Computed values

Compound & Space group & Theory & Result \\
\hline
Ni9Ga2Al & P4/mmm & r2SCAN & shortest Ni–Al bond length 2.49 angstrom; shortest Ni–Ni distance 2.49 angstrom; shortest Ni–Ga bond length 2.50 angstrom \\
Rb6ZnFeO5 & Cm & r2SCAN+U & shortest Fe–O bond length 1.86 angstrom; shortest Zn–O bond length 1.87 angstrom; shortest Rb–O bond length 2.72 angstrom \\
Ba3Ge4P6 & P21/m, No. 11 & r2SCAN+rVV10 & shortest Ge–P bond length 2.31 angstrom; shortest Ba–P bond length 3.15 angstrom \\
Zr3V4Fe2 & P-1 & r2SCAN & shortest V–Fe bond length 2.54 angstrom; shortest Fe–Fe distance 2.55 angstrom; shortest Zr–Fe bond length 2.95 angstrom; shortest Zr–V bond length 2.95 angstrom \\
Zn4AgCu3 & P4/mmm, No. 123 & r2SCAN & shortest Cu–Zn bond length 2.53 angstrom; shortest Ag–Zn bond length 2.65 angstrom \\
MgWO4 (magnesium tungstate) & Pbcn, No. 60 & r2SCAN & shortest W–O bond length 1.81 angstrom; shortest Mg–O bond length 2.06 angstrom \\
CuCsSeBr6 & C2, No. 5 & r2SCAN+rVV10 & shortest Cu–Br bond length 2.38 angstrom; shortest Se–Br bond length 2.56 angstrom; shortest Cs–Br bond length 3.51 angstrom \\
Sn5Ga3 & Cmmm, No. 65 & r2SCAN & shortest Ga–Sn bond length 2.93 angstrom; shortest Sn–Sn distance 3.22 angstrom \\
Ti6CuZn5 & Cmmm & r2SCAN & shortest Ti–Cu bond length 2.67 angstrom; shortest Ti–Zn bond length 2.69 angstrom \\
MnNi7Sb2As2 & I4/mmm & r2SCAN & shortest Ni–As bond length 2.30 angstrom; shortest Mn–Ni bond length 2.53 angstrom; shortest Ni–Ni distance 2.53 angstrom; shortest Ni–Sb bond length 2.58 angstrom \\
BaAg2GaS4 & I222 & r2SCAN & shortest Ga–S bond length 2.28 angstrom; shortest Ag–S bond length 2.47 angstrom; shortest Ba–S bond length 3.22 angstrom \\
InMnBr2Cl & P21/m, No. 11 & r2SCAN+U+rVV10 & shortest Mn–Cl bond length 2.47 angstrom; shortest Mn–Br bond length 2.67 angstrom; shortest In–Cl bond length 2.98 angstrom \\
MnTlGe2Br8 & P-1, No. 2 & r2SCAN+U+rVV10 & shortest Ge–Br bond length 2.42 angstrom; shortest Mn–Br bond length 2.45 angstrom; shortest Tl–Br bond length 3.42 angstrom \\
Sr2AgGa & Amm2 & r2SCAN & shortest Ag–Ga bond length 2.72 angstrom; shortest Sr–Ag bond length 3.23 angstrom; shortest Sr–Ga bond length 3.27 angstrom \\
Bi5La & Cmmm, No. 65 & r2SCAN+rVV10 & shortest Bi–Bi distance 3.36 angstrom; shortest La–Bi bond length 3.39 angstrom \\
CH14CoN11O7 & I41md, No. 109 & r2SCAN+rVV10 & shortest O–H bond length 0.97 angstrom; shortest N–H bond length 1.02 angstrom; shortest O–N bond length 1.23 angstrom; shortest N–N distance 1.32 angstrom; shortest C–N bond length 1.33 angstrom; shortest Co–N bond length 1.92 angstrom \\
Zn2BeWN4 & Pmn21 & r2SCAN & shortest Be–N bond length 1.77 angstrom; shortest W–N bond length 1.85 angstrom; shortest Zn–N bond length 2.01 angstrom \\
Os2AcK3O9 & P-3m1, No. 164 & r2SCAN & shortest Os–O bond length 1.86 angstrom; shortest Ac–O bond length 2.43 angstrom; shortest K–O bond length 2.81 angstrom \\
PuHgH2Cl8 & P-1, No. 2 & r2SCAN+rVV10 & shortest H–Cl bond length 1.32 angstrom; shortest Pu–Cl bond length 2.56 angstrom; shortest Hg–Cl bond length 2.61 angstrom \\
InTa5 & Cmmm, No. 65 & r2SCAN & shortest Ta–Ta distance 2.80 angstrom; shortest Ta–In bond length 2.91 angstrom \\
AlMgCu2Se4 & I-42m, No. 121 & r2SCAN & shortest Al–Se bond length 2.40 angstrom; shortest Cu–Se bond length 2.41 angstrom; shortest Mg–Se bond length 2.56 angstrom \\
Ca2NF (calcium nitride fluoride) & Fd-3m, No. 227 & r2SCAN & shortest Ca–N bond length 2.38 angstrom; shortest Ca–F bond length 2.59 angstrom \\
La5Sb4P & I4/mmm, No. 139 & r2SCAN+rVV10 & shortest La–P bond length 3.03 angstrom; shortest La–Sb bond length 3.18 angstrom \\
C10H6N4O4S2 & P21/c, No. 14 & r2SCAN+rVV10 & shortest C–H bond length 1.08 angstrom; shortest O–N bond length 1.23 angstrom; shortest C–N bond length 1.33 angstrom; shortest C–C distance 1.37 angstrom; shortest C–S bond length 1.75 angstrom \\